Calculated properties

* NbPt12Zn3 (P4/mmm): r2SCAN meta-GGA absolute value of the nuclear quadrupole coupling constant of niobium 0.687 MHz, highest Nb NQR frequency 0.114 MHz
* Al2O3 in contact with In2AsP: r2SCAN meta-GGA (remark: a learned potential made the glass; this method failed its lab check) mass density of the insulator 3.015 g/cm³, ε_inf (insulator) 2.713
* Ba2Pt4In3Sb (P-4m2): r2SCAN meta-GGA Ba quadrupolar asymmetry parameter η_Q 0.46
* IrTi/SiO2 stack: r2SCAN meta-GGA (remark: a learned potential made the glass) work per unit area to separate the interface without relaxation 1.818 J m⁻²